First-principles data

Task: estimate the r2SCAN ΔSCF on r2SCAN+rVV10 geometries result for an N atom (in C2H6N; bonded to 2 C, and to Hf of the surface) of the adsorbed product of the step SiH(NMe2)3 → SiH(NMe2)2* + NMe2* on pristine (-111) facet of m-HfO2 (adsorption density 0.76 nm⁻²) (remark: not checked against measurements; the product may have lower forms).
Answer: core-level N 1s binding-energy shift (relative to N bonded to 2 C and Si in gaseous SiH(NMe2)3) -1.56 eV, initial-state part of the N 1s shift (relative to N bonded to 2 C and Si in gaseous SiH(NMe2)3) -0.02 eV and final-state (screening) part of the N 1s shift (relative to N bonded to 2 C and Si in gaseous SiH(NMe2)3) -1.54 eV